First-principles data

elementary step CCCH2CHC(O)O* + * → CCCH2CC(O)O* + H* on Ir(100) / rev-vdW-DF2 (remark: this method missed its lab check) / activation energy from the adsorbed reactant: 0.52 eV
Ru [P63/mmc], Mn-C pair (Mn on Ru's site and interstitial C), 96-site supercell, 3.34 Å apart, sharing 3 host neighbours, C beside 6 Ru / r2SCAN meta-GGA (remark: the functionals find different magnetic states) / Mn site moment, m(Mn): 3.27 Bohr magnetons / C site moment, m(C): 0.00 Bohr magnetons
C-N bond scission in adsorbed CN to give C* + N* on Si/Ti-terminated Ti5Si3(0001) / r2SCAN+rVV10//rev-vdW-DF2 (remark: not checked against measurements; run without spin, with rev-vdW-DF2's change with spin added; the program warned about an electronic state; an adsorbed atom has sunk below the surface) / reaction energy with each species adsorbed separately: -5.32 eV
reaction SiH3N(CH3)2* → SiH2N(CH3)2* + H* on Si-terminated tetragonal MoSi2(112) precovered with 3.6 (Cp) per nm², 1.65 nm² of surface per periodic cell / rev-vdW-DF2 (remark: this method missed its lab check on clean surfaces' barriers; the layer rearranges into a higher form than its reference, and a lower one may exist; the search may have missed a lower arrangement of the layer; it binds differently on the clean surface; the clean surface's cell may differ in width) / ΔE_TS relative to the clean surface (gas-phase reference for both): 1.60 eV
Si(100)-(2×1), with one F on each dimer atom, one impact of a neutral 5 eV F atom, incident along the normal, on a line that passes 1.31 Å from Si 2.5 Å below the top and 0.63 Å from Si 3.9 Å below the top, slab at 0 K, at the moment of the greatest force on the projectile / PBEsol on r2SCAN geometries (remark: not checked against measurements; one trajectory, not a mean) / system potential energy measured from that of the unperturbed target and the free projectile: -0.87 eV
Sb at the Σ7 (321)[-111] symmetric tilt grain boundary in bcc Mo, solute swapped for a Mo atom 2.3 Å from the plane of the boundary, one per 0.93 nm² of boundary area / r2SCAN meta-GGA (remark: this method missed its lab check) / E_seg vs. substitutional solute in bulk Mo (E_seg < 0: segregation favored): -0.57 eV
reaction HfCp(NH)Cl* → HfCp(NH)* + Cl* on Hf/N-terminated HfN(100) / RPBE//rev-vdW-DF2 (remark: this method puts whole depositions too far uphill) / reaction energy with each species adsorbed separately: 0.07 eV
α-quartz silicon(IV) oxide [P3221], magnesium dopant on a silicon site next to an interstitial lithium atom, net spin moment: 1 μB for charge 0, 0 μB for charge -1 / r2SCAN meta-GGA (remark: such values missed their lab check) / lattice relaxation energy in charge state 0, starting from the relaxed structure of charge state -1: 0.66 eV / Huang–Rhys S of the final charge state 0 after a vertical transition at the geometry of charge state -1: 13 / effective mode energy in charge state 0, one-dimensional 0/-1 configuration coordinate: 32 meV / lattice relaxation energy in charge state -1, starting from the relaxed structure of charge state 0: 0.76 eV / Huang–Rhys S of the final charge state -1 after a vertical transition at the geometry of charge state 0: 15 / effective mode energy in charge state -1, one-dimensional 0/-1 configuration coordinate: 34 meV